PBE run on LaPt2 (space group Fd-3m), on the lattice of YPt2 finished: mean density of states in a window of roughly ±0.2 eV centred on EF = 0.376 states/eV per atom
PBEsol run on face-centered cubic Au, at p = 8 GPa finished: mean density of states in a window of roughly ±0.2 eV centred on EF = 0.276 states/eV per atom, ⟨vF⟩ = 13.55 10⁵ m/s, Drude ħω_p (rms average over x, y and z) = 9.123 eV, ρ0λ averaged over transport directions = 8.136 10⁻¹⁶ Ω m² [experiment: Au (Fm-3m) at ambient pressure: plasma energy = 8.9 eV (Drude fit with constant interband permittivity)]
PBE run on Cu (space group Fm-3m), -2.25% biaxial strain in the (001) plane, other dimensions held finished: mean density of states in a window of roughly ±0.2 eV centred on EF = 0.295 states/eV per atom, ⟨vF⟩ = 11.03 10⁵ m/s, Drude ħω_p (rms average over x, y and z) = 9.111 eV, basal-plane Drude plasma energy ħω_p = 9.101 eV, Drude plasma energy ħω_p along the c axis = 9.130 eV, ρ0λ averaged over transport directions = 6.562 10⁻¹⁶ Ω m² [experiment: unstrained Cu (Fm-3m): plasma energy = 9.3 eV (optical constants), plasma energy = 8.4 eV (300 K, infrared Drude fit)]
PBE run on face-centered cubic Pd, -1.2% [001] uniaxial strain finished: mean density of states in a window of roughly ±0.2 eV centred on EF = 2.248 states/eV per atom, ⟨vF⟩ = 2.784 10⁵ m/s, Drude ħω_p (rms average over x, y and z) = 6.991 eV, basal-plane Drude plasma energy ħω_p = 7.007 eV, Drude plasma energy ħω_p along the c axis = 6.958 eV, ρ0λ averaged over transport directions = 4.322 10⁻¹⁶ Ω m² [experiment: unstrained Pd (Fm-3m): plasma energy = 5.67 eV (from infrared Drude fit, optical), plasma energy = 6.5 eV (crystalline, Drude fit)]
LDA (VWN) run on CdIn (space group Fd-3m) finished: mean density of states in a window of roughly ±0.2 eV centred on EF = 0.411 states/eV per atom, ⟨vF⟩ = 11.61 10⁵ m/s
PBEsol run on AlB2-type TiB2, at p = 4.5 GPa finished: mean density of states in a window of roughly ±0.2 eV centred on EF = 0.127 states/eV per atom, Drude ħω_p (rms average over x, y and z) = 3.611 eV, basal-plane Drude plasma energy ħω_p = 3.719 eV, Drude plasma energy ħω_p along the c axis = 3.386 eV, ρ0λ averaged over transport directions = 22.92 10⁻¹⁶ Ω m², ab-plane ρ × λ = 21.04 10⁻¹⁶ Ω m²
PBE run on antiperovskite Ni3CdN, (001) biaxial strain, ε = +3% finished: mean density of states in a window of roughly ±0.2 eV centred on EF = 0.671 states/eV per atom, ΔE vs. the undeformed cell = 17.66 meV per atom, average in-plane stress (σxx + σyy)/2 (tensile > 0) = 7.657 GPa
PBEsol run on alpha-Ti (space group P63/mmc) finished: mean density of states in a window of roughly ±0.2 eV centred on EF = 1.068 states/eV per atom, ⟨vF⟩ = 2.517 10⁵ m/s, isotropic shear modulus μ (Hill approximation) = 44.85 GPa, E_VRH = 119.5 GPa, elastic stiffness coefficient c11 = 178.2 GPa, elastic stiffness coefficient c12 = 91.40 GPa [experiment: shear modulus = 44 GPa (alpha, hcp, commercially pure), Young's modulus = 120 GPa (typical value), C11 = 162.4 GPa (single crystal), C12 = 92 GPa (hcp)]
PBE run on Hf2TiN3 (space group I4/mmm) finished: mean density of states in a window of roughly ±0.2 eV centred on EF = 0.349 states/eV per atom
WC run on CaAuSb (space group F-43m), lattice fixed to that of CaAuBi finished: mean density of states in a window of roughly ±0.2 eV centred on EF = 0.088 states/eV per atom
r²SCAN run on NbTi2C3 (space group P-3m1) finished: mean density of states in a window of roughly ±0.2 eV centred on EF = 0.261 states/eV per atom, Drude ħω_p (rms average over x, y and z) = 5.046 eV, basal-plane Drude plasma energy ħω_p = 4.945 eV, Drude plasma energy ħω_p along the c axis = 5.243 eV, ρ0λ averaged over transport directions = 12.63 10⁻¹⁶ Ω m², ab-plane ρ × λ = 13.23 10⁻¹⁶ Ω m²
LDA run on Mo3Ag (space group Pm-3m), lattice fixed to that of Mo3Ni finished: mean density of states in a window of roughly ±0.2 eV centred on EF = 0.539 states/eV per atom, ⟨vF⟩ = 7.078 10⁵ m/s
PBE run on AuCu3-type YSn3 (space group Pm-3m) (remark: doubtful) finished: mean density of states in a window of roughly ±0.2 eV centred on EF = 0.510 states/eV per atom
PBEsol run on cubic Laves phase HfNi2 finished: mean density of states in a window of roughly ±0.2 eV centred on EF = 0.651 states/eV per atom, isotropic shear modulus μ (Hill approximation) = 90.46 GPa, E_VRH = 235.4 GPa, elastic stiffness coefficient c11 = 303.8 GPa, elastic stiffness coefficient c12 = 143.8 GPa, elastic stiffness coefficient c44 = 98.21 GPa
AM05 run on CSi2 (space group I-4m2) finished: mean density of states in a window of roughly ±0.2 eV centred on EF = 0.227 states/eV per atom
PBEsol run on 4H hexagonal Ag finished: mean density of states in a window of roughly ±0.2 eV centred on EF = 0.270 states/eV per atom, ⟨vF⟩ = 13.63 10⁵ m/s, Drude ħω_p (rms average over x, y and z) = 9.005 eV, basal-plane Drude plasma energy ħω_p = 8.999 eV, Drude plasma energy ħω_p along the c axis = 9.015 eV, ρ0λ averaged over transport directions = 8.453 10⁻¹⁶ Ω m² [experiment: Ag (Fm-3m): plasma energy = 9.2 eV (optical constants), plasma energy = 8.88 eV (Drude fit to reflectance), plasma energy = 9 eV]
PBE run on CsCl-type PdIn finished: mean density of states in a window of roughly ±0.2 eV centred on EF = 0.392 states/eV per atom, ⟨vF⟩ = 9.521 10⁵ m/s, Drude ħω_p (rms average over x, y and z) = 7.516 eV, ρ0λ averaged over transport directions = 8.951 10⁻¹⁶ Ω m²
PBEsol run on PdSiGe (space group I-4m2), on the lattice of PdPtGe finished: mean density of states in a window of roughly ±0.2 eV centred on EF = 0.390 states/eV per atom, ⟨vF⟩ = 6.320 10⁵ m/s, Drude ħω_p (rms average over x, y and z) = 5.723 eV, basal-plane Drude plasma energy ħω_p = 5.705 eV, Drude plasma energy ħω_p along the c axis = 5.758 eV, ρ0λ averaged over transport directions = 11.46 10⁻¹⁶ Ω m²
r²SCAN run on Lu (space group P63/mmc) (remark: doubtful) finished: mean density of states in a window of roughly ±0.2 eV centred on EF = 1.665 states/eV per atom
LDA (VWN) run on C11b Ti2Pd, (001) biaxial strain, ε = +0.75% finished: mean density of states in a window of roughly ±0.2 eV centred on EF = 0.626 states/eV per atom, ⟨vF⟩ = 4.186 10⁵ m/s
PBE run on hexagonal ReB2 (space group P63/mmc), at p = 16 GPa finished: mean density of states in a window of roughly ±0.2 eV centred on EF = 0.209 states/eV per atom
PBEsol run on Li2PdIn (space group F-43m) finished: mean density of states in a window of roughly ±0.2 eV centred on EF = 0.366 states/eV per atom, ⟨vF⟩ = 8.951 10⁵ m/s, isotropic shear modulus μ (Hill approximation) = 22.58 GPa, E_VRH = 61.01 GPa, elastic stiffness coefficient c11 = 78.99 GPa, elastic stiffness coefficient c12 = 62.99 GPa
LDA (VWN) run on TiW2Al (space group P4/mmm) finished: mean density of states in a window of roughly ±0.2 eV centred on EF = 0.690 states/eV per atom, ⟨vF⟩ = 4.040 10⁵ m/s
PBEsol run on ordered Hf0.5Ti0.5N (space group R3m) finished: mean density of states in a window of roughly ±0.2 eV centred on EF = 0.384 states/eV per atom, ⟨vF⟩ = 4.761 10⁵ m/s, isotropic shear modulus μ (Hill approximation) = 86.66 GPa, E_VRH = 227.9 GPa, elastic stiffness coefficient c11 = 324.8 GPa, elastic stiffness coefficient c12 = 147.6 GPa